Compound & Case & Functional & Remark & log k (base 10, k in s⁻¹) for the surface reaction from the adsorbed state at 250 °C \\
\hline
methylated amorphous SiO2 (a model of SiOCH), with 2.8 Si-CH3 and 1.4 OH per nm² & reaction O-H* + MoOCl4 → O-MoCl4(OH)*, 1.45 nm² cell, gas at 10 Pa & transition-state theory on ωB97M-V//r²SCAN+rVV10 & r2SCAN+rVV10 missed its lab check on sticking probabilities; one patch of a glass that a learned potential made; the slab may have a lower form; with estimated vibrations & -3.5 \\